Calculated properties

PBEsol gives cubic lead monosulfide in #216 a density of 5.689 g/cm³, a mean distance to the nearest neighbour of 2.831 Å, a lattice constant a of 6.537 Å and a shortest distance from Pb to another atom of 2.831 Å. In experiments on PbS (galena, Fm-3m), the density is 7.58 g/cm³.
PBEsol gives cubic NbV in #221 a density of 7.821 g/cm³, a mean distance to the nearest neighbour of 2.707 Å, a mean distance from V to its 8 nearest neighbours of 2.707 Å and a mean distance from Nb to its 8 nearest neighbours of 2.707 Å.
PBEsol predicts that zincblende gallium(III) antimonide in #216 (-1% axial strain in the [001] direction) has a density of 5.599 g/cm³, a mean distance to the nearest neighbour of 2.642 Å, a shortest distance from Ga to its first shell of neighbours of 2.642 Å, a longest distance from Ga to its first shell of neighbours of 2.642 Å and a mean transverse strain of 0.330 %. In experiments on unstrained GaSb (F-43m), the density is 5.62 g/cm³ (298 K).
PBEsol predicts that trigonal HfWSi in #156 has a density of 12.43 g/cm³, a mean distance to the nearest neighbour of 2.547 Å, a lattice constant a of 3.268 Å, a lattice constant c of 5.639 Å and a mean distance from the Si site to its 6 nearest neighbours of 2.583 Å.
PBEsol gives cubic Cu3AgI4 in #215 a density of 5.989 g/cm³, a mean distance to the nearest neighbour of 2.609 Å, a lattice constant a of 6.069 Å, a mean distance from Cu to its 4 nearest neighbours of 2.588 Å and a mean distance from Ag to its 4 nearest neighbours of 2.756 Å.
PBEsol gives trigonal HfW3Al2C2 in #156 a density of 12.22 g/cm³, a mean distance to the nearest neighbour of 2.288 Å, a lattice constant a of 3.053 Å, a lattice constant c of 13.60 Å and a mean distance from the Hf site to its 3 nearest neighbours of 2.207 Å.
PBEsol predicts that monoclinic LiCuO2 in #12 has a density of 4.579 g/cm³, a mean distance to the nearest neighbour of 1.897 Å, a lattice constant a of 5.730 Å, a lattice constant b of 2.701 Å, a lattice constant c of 5.508 Å and a β of the conventional cell of 119.3 °.
PBEsol gives cubic zinc monoxide in #216 ((001) in-plane biaxial strain of +0.75%) a density of 5.688 g/cm³, a mean distance to the nearest neighbour of 1.976 Å, a shortest distance from O to its first shell of neighbours of 1.976 Å, a longest distance from O to its first shell of neighbours of 1.976 Å and a strain normal to the (001) plane of -1.177 %. In the lab, unstrained ZnO (P63mc) shows a density of 5.67 g/cm³ (298 K).